formula	system	functional	remark	result
PO on Si-terminated TaSi₂(101̄2)	-	rev-vdW-DF2	some starts fell apart, so it may be short-lived	q_ads (Bader) -1.53 e; ΔΦ upon adsorption (1 adsorbate per 1.53 nm²) 0.01 eV; ω_max of the adsorbate (harmonic) 491 cm⁻¹
CoCp(CO)2 adsorbed on Si0.5Ge0.5(100)-(2×1), with one Cl on each dimer atom	coverage 0.82 per nm², intact	r2SCAN+rVV10	one random arrangement of the alloy	adsorbate net charge from Bader analysis 0.04 e; vacuum level shift ΔE_vac due to adsorption -0.31 eV